{"formula": "R-type (parallel) bilayer GaSe sliding from the AbbA BccB state to the AbbA CaaC state", "case": "under 1 GPa of vertical compressive stress, atomic planes lettered upward, capitals mark anions", "xc": "optB86b-vdW", "remark": "not checked against measurements; sensitive to the choice of valence shells", "shear domain wall energy (Frenkel-Kontorova model) [eV/nm]": 0.841, "tensile domain wall energy γDW from the Frenkel-Kontorova model [eV/nm]": 1.353, "tensile DW width (FK model) [nm]": 5.33}